Computed values

formula & space group & case & functional & remark & result \\
\hline
tetragonal Fe1 Zr3 & P4/mmm, No. 123 & - & TM & - & electronic density of states near the Fermi level (within about 0.2 eV) 1.019 states/eV per atom; average band velocity magnitude at EF 3.299 10⁵ m/s; spin polarization near EF 3.21 %; largest local magnetic moment (spin contribution) 0.963 Bohr magnetons \\
FeSi-type RuSi & - & Br atom occupying a Ru lattice site (Br_Ru), 1/16 substitution & r²SCAN & - & calculated HOMO-LUMO gap 0.000 eV \\
MgZr2N3 & Pnma & (001) surface, 4.8 Å film & PBEsol & - & calculated band-gap energy 0.00 eV \\
rhombohedral BaTiO3 & - & Pd atom occupying a Ti lattice site (Pd_Ti), 1/9 substitution & r²SCAN & - & unit cell dimension a 5.672 Å; unit-cell edge length c 6.969 Å; ⟨dNN⟩ (dopant site, 6-fold coordination) 2.037 Å; lattice volume change on a per-atom basis -0.615 % \\
HfCoAl & P-62m & (10-10) surface, 11.8 Å film & HSE06 & - & calculated band-gap energy 0.00 eV \\
WMo3Se6Te2 & Imm2 & - & r²SCAN+rVV10 & - & unit cell dimension a 3.361 Å; unit-cell parameter b 26.93 Å; unit-cell edge length c 5.820 Å \\
D019 WCo3 & - & Cd atom occupying a W lattice site (Cd_W), 1/6 substitution & BEEF-vdW & - & electronic density of states near the Fermi level (within about 0.4 eV) 1.033 states/eV per atom; spin polarization near EF -22.45 %; net spin magnetic moment per cell 8.862 Bohr magnetons; largest local magnetic moment (spin contribution) 0.657 Bohr magnetons \\
trigonal Pb2 Se2 Sn1 Te1 & P-3m1, No. 164 & neutral missing Se atom (v_Se), supercell size: 24 atoms, reference: pure elements & SOGGA & doubtful: it includes the strain energy of another functional's geometry & defect formation enthalpy ΔHf 2.31 eV \\
orthorhombic Cl3 K2 Tl1 & Immm, No. 71 & - & AFQMC & - & energy of cohesion 3.231 eV per atom \\
rhombohedral Al15 As16 Cd4 Ge1 S4 & R3m, No. 160 & - & LDA & doubtful: the moment doesn't fit the electron count, so bands are partly filled on this k-mesh & largest local magnetic moment (spin contribution) 0.129 Bohr magnetons \\
monoclinic Bi1 F1 O2 Pb1(100) & P2_1/m, No. 11 & 12.3 Å thick film & HSE06 & - & calculated lowest direct band-gap energy E_dir 3.841 eV \\
Fe1 Ni1 Pt2 & - & slab model of the (100) surface, thickness ~9 Å, Ru replacing the outermost Fe atoms & HLE17 & - & net magnetic moment μ 1.11 μ_B/atom \\
CaPdAuAg & I-4m2 & - & HSE06 & - & calculated band-gap energy 0.00 eV \\
tetragonal Ni1 Rh8(110) & I4/mmm, No. 139 & 22.5 Å thick film & r²SCAN & - & E_vac − EF 5.12 eV \\
CsAgBr2Cl & I4/mmm & neutral Ag vacancy (next to 4 Br and 2 Cl), 30-atom cell, from the pure elements & PBEsol+D3(BJ) & doubtful: it includes the strain energy of another functional's geometry & defect formation enthalpy ΔHf 1.30 eV \\
monoclinic In2 Ti5 & C2/m, No. 12 & Ga atom occupying an In lattice site (Ga_In), 1/8 substitution & PBEsol & - & substitution energy -0.57 eV \\
monoclinic C4 Hf3 W1(010) & C2/m, No. 12 & 8.0 Å thick film & PBEsol & - & surface energy 3.43 J/m² \\
LiSrP & P-6m2 & (11-20) surface, 4.2 Å film & r²SCAN+D4+SOC & - & surface energy 0.71 J/m² \\
trigonal Sn2 Ta1 & P3_112, No. 151 & Al atom occupying a Sn lattice site (Al_Sn), 1/18 substitution & r²SCAN & - & electronic density of states near the Fermi level (within about 0.4 eV) 0.398 states/eV per atom \\
tetragonal La1 Se1 Sn1(100) & I4/mmm, No. 139 & 8.4 Å thick film & r²SCAN+SOC & - & electronic density of states near the Fermi level (within about 0.2 eV) 0.507 states/eV per atom \\
monoclinic Pd1 Se1 Te1(010) & P2_1/m, No. 11 & 5.9 Å thick film & HSE06 & - & E_vac − EF 5.27 eV \\
As1 Ba1 Ge1 & - & slab model of the (11-20) surface, thickness ~9 Å, P replacing the outermost As atoms & HSE06 & - & electronic density of states near the Fermi level (within about 0.2 eV) 0.296 states/eV per atom \\
In3Ga3P2As4 & P3m1 & - & HSE06 & - & calculated largest gap near EF 0.826 eV; calculated HOMO-LUMO gap 0.826 eV \\
Ta2WSi2 & P4/mbm & neutral W vacancy, 30-atom cell & HSE06 & - & electronic density of states near the Fermi level (within about 0.4 eV) 0.421 states/eV per atom \\
tetragonal Al1 Mg1 Pt2 & P4/mmm, No. 123 & neutral missing Al atom (v_Al), supercell size: 32 atoms, reference: pure elements & HSE06 & doubtful: it includes the strain energy of another functional's geometry & defect formation enthalpy ΔHf 2.15 eV \\
chalcopyrite BeGeN2(110) & - & 7.4 Å thick film & r²SCAN+SOC & doubtful: it includes the strain energy of another functional's geometry & surface energy 2.34 J/m² \\
Mg2SiO4 & Fd-3m & Pd substituting for Si, 1 in 8 & PBEsol & - & net spin magnetic moment per cell 2 Bohr magnetons; largest local magnetic moment (spin contribution) 0.906 Bohr magnetons \\
MoReS3Se & Cm & sheet, 1 layer & r²SCAN+D3(BJ) & - & cleaving energy 0.49 J/m² \\
ordered In0.25Ga0.75Se & - & two-dimensional crystal & r²SCAN & doubtful & CBM depth below vacuum 3.95 eV \\
tetragonal Cu1 In1(100) & I4/m, No. 87 & 9.4 Å thick film & PBEsol & - & surface energy 0.94 J/m² \\
tetragonal Nb1 O3 Sr1 & I4/mcm, No. 140 & - & r²SCAN & - & electronic density of states near the Fermi level (within about 0.4 eV) 0.278 states/eV per atom \\
orthorhombic Al3 Zr2(100) & Fdd2, No. 43 & 9.6 Å thick film & PBEsol & - & electronic density of states near the Fermi level (within about 0.2 eV) 0.765 states/eV per atom \\